First-principles data

* tetragonal ordered Ga<sub>0.8</sub>Al<sub>0.2</sub>Sb (I-4), (100) surface, d<sub>slab</sub> = 4.8 Å: GGA-PBEsol electron affinity 4.31 eV
* hexagonal W<sub>2</sub>TiMoTe<sub>8</sub> (P-6m2), neutral tungsten-site vacancy (V<sub>W</sub>), 36-atom supercell: r²SCAN N(E) within ~0.4 eV of E<sub>F</sub> 0.472 states/eV per atom
* tetragonal CaPt<sub>2</sub>Ga<sub>2</sub> (I4/mmm): PET-OMat-S (machine-learned potential) wavenumber of the lowest-lying optical phonon at the Brillouin zone centre (negative if imaginary) 82.48 cm⁻¹
* tetragonal Cs<sub>2</sub>SeF<sub>4</sub>Cl<sub>2</sub> (I4/m), (101) surface, d<sub>slab</sub> = 17.4 Å: LDA electron affinity 3.25 eV
* ZnPS<sub>3</sub>, neutral phosphorus-site vacancy (V<sub>P</sub>) in a sheet, 30-atom supercell: GGA-PBEsol (remark: doubtful) valence band maximum below the vacuum level 5.16 eV
* rhombohedral FeGa (R-3m), indium substitutional on gallium (In<sub>Ga</sub>) (site 1 of 3), 1-in-13 replacement: r²SCAN lattice constant a 12.54 angstrom, lattice constant c 7.774 angstrom, mean dopant-site bond length (CN = 12) 2.617 angstrom, ΔV/V (per-atom volumes) 2.194 %
* rhombohedral YO (yttrium monoxide) (R-3m), (10-10) surface, d<sub>slab</sub> = 10.3 Å: r²SCAN WF 3.01 eV
* RhCo (I41/amd): EV93 N(E) within ~0.2 eV of E<sub>F</sub> 1.560 states/eV per atom, avg. Fermi velocity v<sub>F</sub> 2.459 10⁵ m/s, spin polarization around the Fermi energy -15.81 %, largest atomic spin magnetic moment 1.979 μ_B